Within r2SCAN+rVV10, RaPbCl4 (space group P4/mmm) is found to have a calculated bandgap of 3.60 eV.
Within r2SCAN+rVV10, Tl2SrCaBr6 (space group R3, rhombohedral) is found to have a calculated bandgap of 4.46 eV.
Sc5HfGa3 (space group P63/mcm, hexagonal) was studied in r2SCAN, where its calculated bandgap equals 0.00 eV.
Within HSE06, Y2Fe6Ge3 (space group P-62m, hexagonal) is found to have a calculated bandgap of 0.00 eV.
Within r2SCAN, Sr8NiAu2 (space group C2/m, monoclinic) is found to have a calculated bandgap of 0.00 eV.
Rb2YUTe4 (space group P2/m, monoclinic) was studied in HSE06, where its calculated bandgap equals 1.34 eV.
Sc2WAl3 (space group P63/mmc, hexagonal) was studied in r2SCAN, where its calculated bandgap equals 0.00 eV.
wulfenite (PbMoO4) (space group I41/a) was studied in HSE06, where its calculated bandgap equals 3.74 eV.
Within HSE06, Sc2NiSi2 (space group C2/m, monoclinic) is found to have a calculated bandgap of 0.00 eV.
AgHf2S4 (space group Fd-3m) was studied in r2SCAN, where its calculated bandgap equals 0.00 eV.
schuetteite (mercuric subsulfate) (space group P31, trigonal) was studied in HSE06, where its calculated bandgap equals 2.11 eV.
MnNbS5 (space group P21/m, monoclinic) was studied in r2SCAN+rVV10, where its calculated bandgap equals 0.00 eV.